At the r²SCAN level, the (0001) face of Mg3Ni5Pt in R-3m, No. 166 shows a surface energy σ of 1.68 J/m².

At the GGA-PBEsol level, the (310) surface of Ni3PtN in Pm-3m (no spin) shows a surface energy σ of 2.07 J/m².

According to r2SCAN+rVV10, the (100) face of MgMo2O6 in P4_2/mnm, No. 136 has a surface energy σ of 1.16 J/m².

According to r²SCAN, the (1-10) surface of Bi12AuTa3O28 in P1 (remark: perhaps lowered by a distortion) has a surface energy σ of 0.62 J/m².

According to r²SCAN, the (010) face of CoGeO4 in Cmmm, No. 65 has a surface energy σ of 1.18 J/m².

At the r²SCAN level, the (001) face of B4Nb3 in Immm, No. 71 shows a surface energy σ of 3.22 J/m².

According to r²SCAN, the (101) face of Al4CoIr3Y4 in Pm, No. 6 has a surface energy σ of 1.35 J/m².

According to r²SCAN, the (116) surface of SmBe2Si2 in I4/mmm has a surface energy σ of 0.96 J/m².

According to r2SCAN+rVV10, the (12-30) face of KMo3Se3 in P6_3/m, No. 176 has a surface energy σ of 0.38 J/m².

According to r²SCAN, the (02-21) face of BPt2 in R3m, No. 160 has a surface energy σ of 1.31 J/m².

According to r²SCAN, the (10-11) face of Al3As5O12 in R3, No. 146 has a surface energy σ of 0.42 J/m².

At the r2SCAN+U+rVV10 level, the (010) face of CuO4Tc in Pna2_1, No. 33 (remark: perhaps lowered by a distortion) shows a surface energy σ of 0.37 J/m².

At the r²SCAN level, the (11-22) face of BeKP in P6_3/mmc, No. 194 shows a surface energy σ of 0.59 J/m².

According to r²SCAN, the (211) face of Al12La11O35 in Amm2, No. 38 has a surface energy σ of 1.47 J/m².

At the LDA level, the (10-10) face of SiTcTi in P-62m, No. 189 shows a surface energy σ of 3.15 J/m².

At the r²SCAN level, the (10-17) face of CHf3O4 in R-3m, No. 166 shows a surface energy σ of 1.33 J/m².